DFT results

When a neutral Hf vacancy in HfTi3CrC5 in R3m (40-atom cell) is calculated with r²SCAN, the mean outward NN displacement Δr around the defect is 0.057 Å and the largest atomic shift in the host crystal is 0.076 Å. When neutral In on the Ga site (site 1 of 6) in Ga6InAs6Sb in Cm (42 atoms per supercell) is calculated with r²SCAN, the mean outward NN displacement Δr around the defect is 0.136 Å and the largest atomic shift in the host crystal is 0.155 Å. We ran r²SCAN on a neutral Sr vacancy in Sr3BiO6 in R-3 (40-atom cell) and found that its mean outward NN displacement Δr around the defect is 0.284 Å and its largest atomic shift in the host crystal is 0.544 Å. We ran r²SCAN on the neutral C vacancy (next to 6 Ti) in MoTi7C4 in R3m (24 atoms per supercell) and found that its mean outward NN displacement Δr around the defect is 0.028 Å and its largest atomic shift in the host crystal is 0.107 Å. We ran r²SCAN on the neutral As vacancy (site 3 of 4) in Ga3In2PAs4 in Cm (30 atoms per supercell) and found that its mean outward NN displacement Δr around the defect is -0.202 Å and its largest atomic shift in the host crystal is 0.538 Å. We ran r²SCAN on the neutral Ir vacancy in AlIrTaLi in F-43m (32 atoms per supercell) and found that its mean outward NN displacement Δr around the defect is -0.102 Å and its largest atomic shift in the host crystal is 0.139 Å. When a neutral La-on-Zn antisite (8-fold site) in La2Au3Zn6 in P31m (33-atom cell) is calculated with r²SCAN, the mean outward NN displacement Δr around the defect is 0.321 Å and the largest atomic shift in the host crystal is 0.873 Å. We ran r²SCAN on the neutral Ru vacancy (site 2 of 2) in RuMo2Te4 in P1 (28 atoms per supercell) and found that its mean outward NN displacement Δr around the defect is -0.031 Å and its largest atomic shift in the host crystal is 0.227 Å. When the neutral Cu vacancy (site 3 of 3) in Al6Cu3Ni in P3m1 (30 atoms per supercell) is calculated with r²SCAN, the mean outward NN displacement Δr around the defect is -0.050 Å and the largest atomic shift in the host crystal is 0.156 Å. When the neutral Au vacancy (site 4 of 4) in Au5Ba2As3 in P-4m2 (30 atoms per supercell) is calculated with r²SCAN, the mean outward NN displacement Δr around the defect is -0.306 Å and the largest atomic shift in the host crystal is 0.696 Å. When the neutral Te vacancy (site 1 of 2) in Hf5S6Se2Te2 in Cm (30 atoms per supercell) is calculated with r2SCAN+D3(BJ), the mean outward NN displacement Δr around the defect is 0.280 Å and the largest atomic shift in the host crystal is 0.330 Å. When the neutral Zr vacancy in InNiRhZr in F-43m (32 atoms per supercell) is calculated with r²SCAN, the mean outward NN displacement Δr around the defect is 0.057 Å and the largest atomic shift in the host crystal is 0.088 Å. We ran r²SCAN on the neutral Ge vacancy in Sn2GeSi in P-3m1 (32 atoms per supercell) and found that its mean outward NN displacement Δr around the defect is -0.528 Å and its largest atomic shift in the host crystal is 2.129 Å. We ran r²SCAN on a neutral Rb vacancy in RbMgBO3 in P213 (24-atom cell) and found that its mean outward NN displacement Δr around the defect is 0.058 Å and its largest atomic shift in the host crystal is 0.193 Å. We ran r²SCAN on the neutral P vacancy in Ga2In3P2Sb3 in C2 (30 atoms per supercell) and found that its mean outward NN displacement Δr around the defect is -0.312 Å and its largest atomic shift in the host crystal is 0.570 Å. When neutral Rh on the Ti site in Rh5TiAs in P4/mmm (28 atoms per supercell) is calculated with r²SCAN, the mean outward NN displacement Δr around the defect is -0.015 Å and the largest atomic shift in the host crystal is 0.026 Å.